DFT results

## aqueous SiF$_{3}$-H + H2O reaction (Si-H cleavage), 3 further explicit waters, in pure water, associative path
r²SCAN-D4/SMD//B3LYP-D4 results
remark: this method missed its lab check
effective activation Gibbs energy at 25 °C (maximum rise above the lowest preceding minimum, reactants included): 40.9 kJ/mol
log₁₀(k$_{TST}$/s⁻¹) per bond (pure H₂O, 25 °C): 5.6

## one Ru atom on free-standing monolayer 1H-MoSe2 with a vacancy of one Mo and all its six Se neighbours
RPBE on r²SCAN+rVV10 geometries results
remark: the same calculation in r2SCAN+rVV10 missed its lab check; includes a lasting relaxation of the sheet; the empty opening is metastable
energy of the transition state for crossing the sheet, with the free atom as zero: -5.63 eV
energy relative to an adatom on the pristine sheet at the transition state for passing through: -3.72 eV

## bare C54-TiSi2(001), Cl atom (bonded to B, and to Ti of the surface; one of 3 alike) of intact adsorbed BCl3, coverage 0.64 per nm²
r²SCAN ΔSCF on r²SCAN+rVV10 geometries results
remark: not checked against measurements; the thin slab distorts; the surface is metastable, as it has a lower form
Cl 2p3/2 CLS vs. B-bonded Cl in gas-phase BCl$_{3}$ (WF of the adsorbate-free surface added): -3.13 eV
Cl 2p3/2 initial-state shift vs. B-bound Cl in BCl$_{3}$(g), adsorbate-free surface work function added: -0.40 eV
Cl 2p3/2 core-level shift minus its initial-state part, both relative to Cl bonded to B in gas-phase BCl$_{3}$ and with the adsorbate-free surface work function added: -2.73 eV

## bare Ir(111) slab, surface Ir atom (bonded to 9 Ir, and to Zn of the adsorbate; level with the adsorbate-free surface's top heavy atom; one of 3 alike) beside reacted ZnMe2 (split into CH3Zn (on Ir) and CH3 (on Ir)), coverage 0.98 per nm²
r²SCAN+rVV10 results
remark: other products may be lower
smallest bonded Ir–Ir distance: 2.68 Å
length of the longest iridium–iridium bond: 2.76 Å
substrate–adsorbate bond distance d(Ir–Zn): 2.65 Å

## a-Ta$_{2}$O$_{5}$ slab with 4.7 surface OH per nm², reaction Ru(tmm)(CO)3 → Ru(tmm)(CO)2* + CO (Ru(tmm)(CO)3 = tricarbonyl(trimethylenemethane)ruthenium) at a full inhibitor layer of acetylacetone (enol) (bound by Hacac + OH* → C5H7O2* + H2O; 3.1 per nm²), 1.27 nm² cell, gas at 10 Pa
transition-state theory on r²SCAN+rVV10 results
remark: not checked against measurements; an unconfirmed saddle; one patch of a glass that a learned potential made; the slab has a lower form; with estimated vibrations
log10 of the net rate per site in s⁻¹ at 150 °C, ignoring competing reactions: -17.1
log10 of the net rate per site in s⁻¹ at 250 °C, ignoring competing reactions: -14.0
log10 of the net rate per site in s⁻¹ at 350 °C, ignoring competing reactions: -11.9

## the gas-phase reaction InMe2(NHEt) → InHMe2 + HN=CHMe
ωB97M-V//PBE0-D3(BJ) results
remark: not checked against measurements
ΔH^‡(298 K), single step: 128.3 kJ/mol
ΔG‡ (298 K, 1 bar), one step: 133 kJ/mol
ΔG‡ (500 K, 1 bar), one step: 135 kJ/mol
ΔG‡ (700 K, 1 bar), one step: 137 kJ/mol

## Pt/1H-TaS$_{2}$ monolayer with one upper-face S monovacancy (one Pt atom, no substrate), at the transition state for passing through
rev-vdW-DF2 results
energy required to deform the sheet: 3.47 eV

## surface reaction SiH$_{3}$OC(CH$_{3}$)(CHC(CH$_{3}$)(O))_ads → acac_ads + SiH$_{3}$_ads on Ni(111), acac: acetylacetonate
harmonic transition-state theory on r²SCAN+rVV10//rev-vdW-DF2 results
remark: the same calculation in rev-vdW-DF2 missed its lab check on barriers; a lower, chelated state may have been missed; the path may rise further; it probably has a faster way to split; only an estimate, as no saddle converged
log10 of the forward rate constant in s⁻¹ at 200 °C: 11.0
log10 of the forward rate constant in s⁻¹ at 300 °C: 11.1
log10 of the forward rate constant in s⁻¹ at 400 °C: 11.2

## 4H-SiC (P63mc), vacancy on Si's site, 4H polytype, hexagonal (h) Si site, charge +2, no free-carrier scattering, averaged over directions
HSE06 (partly with r²SCAN force constants) + T-matrix and Boltzmann transport results
remark: the same calculation in r2SCAN missed its lab check on dopants that give free carriers; the defect's scattering is probably a little low; the change in the bonds probably reaches beyond the atoms calculated; rough, as it's largely extrapolated to long waves; from a small supercell, whose images affect the defect strongly; a lower structure may have been missed; this charge state may not be the stable one
lattice thermal conductivity κ$_{L}$ (300 K, 1e21 defects/cm³): 43.0 W/m·K

## diamond (carbon), complex formed by substitutional As and substitutional O (As$_{\mathrm{C}}$–O$_{\mathrm{C}}$), charge +1, atom: C with 1 O at 1.42 Å and 3 C at 1.49 to 1.59 Å, 1.4 Å from the defect
PBEsol ΔSCF on r²SCAN geometries results
remark: such values missed their lab check
C 1s BE shift vs. pristine crystal: 2.65 eV

## rock salt AlN with Mg on 8.33% of the cation sites and Ta on 4.17% of the cation sites, stress-free, one quasi-random Al42Mg4Ta2N48 cell
DFT (LDA) results
remark: the same calculation in r2SCAN+rVV10 missed its lab check
ΔE vs. wurtzite (B4): 147.9 meV per formula unit

## cyclo[CH2CH2CH2CH2CH2] adsorbed on Mo/N-terminated β-Mo2N(001)
optB88-vdW//rev-vdW-DF2 results
remark: the same calculation in rev-vdW-DF2 missed its lab check on binding energies
free energy of adsorption with harmonic vibrational contributions at 200 °C and 10 Pa: 0.43 eV
free energy of adsorption with harmonic vibrational contributions at 300 °C and 10 Pa: 0.67 eV
free energy of adsorption with harmonic vibrational contributions at 400 °C and 10 Pa: 0.91 eV

## amorphous HfOF$_{2}$, top Hf atom (originally bonded to 6 F) carrying 1 Cl (the surface has 1 F fewer), 1.39 nm² cell
r²SCAN+rVV10 results
remark: one site of one small amorphous model
Bader charge of the Hf atom: 2.82 e
outward shift of the Hf atom: 0.04 Å
shortest Hf–surface bond length: 2.01 Å
no. of Hf-surface bonds left: 5

## amorphous SiO$_{2}$ with an areal fluorine density of 4.1 atoms/nm², etch step (*O)2SiF2 + HF(g) → (*O)SiF3 + *OH (HF breaking the Si-O back bond), at the Si that starts bonded to F at 1.56, F at 1.58, O at 1.60 and O at 1.61 Å, whose 1.61 Å bond breaks, 1.45 nm² cell
HSE06-D3(BJ)//r²SCAN+rVV10 with a ωB97M-V cluster correction results
remark: not checked against measurements; one patch of a glass that a learned potential made; one site of one small amorphous model; the surface is metastable, as it has a lower form
energy of adsorption before reaction (negative = favourable): -0.23 eV
product energy minus the sum of the isolated reactant energies: -0.34 eV

## AlN(0001), with NH2 on three in four of the top Al atoms and NH3 on the rest, reaction N-H* + Mo(MeCp)(CO)2(NO) → N-Mo(CO)2(NO)* + MeCpH (Mo(MeCp)(CO)2(NO) = dicarbonyl(methylcyclopentadienyl)(nitrosyl)molybdenum), 1.00 nm² cell, gas at 10 Pa
transition-state theory on r²SCAN+rVV10 results
remark: this method missed its lab check on sticking probabilities; a higher saddle may lie on the way; the polar slab has an unscreened field; with estimated vibrations
lg(A/s⁻¹) for the forward reaction of the adsorbed reactant, T = 250 °C: 12.8
log10 of the surface reaction rate constant relative to the adsorbed state, k in s⁻¹, T = 250 °C: -15.0

## Ba-substituted perovskite SrTiO$_{3}$ (3 Ba on Sr sites per 4 formula units), lowest arrangement found, (001) film clamped to the lattice of SrVO3, space group P4mm, pseudocubic axes a ≤ b, single domain at 0 K and fixed strain
DFT-PBEsol results
remark: the same calculation in r2SCAN+rVV10 missed its lab check; functionals give different forms of the perovskite cell; for one orientation of the dopants; the cell is polar, so this may be a frozen ferroelectric's response; omits the quantum motion that keeps real SrTiO3 non-polar
mean static relative permittivity: 41.5
out-of-plane static dielectric constant: 19.6
total (electronic + ionic) dielectric constant along a: 52.5
total (electronic + ionic) dielectric constant along b: 52.5
static permittivity ε$_{c}$: 19.6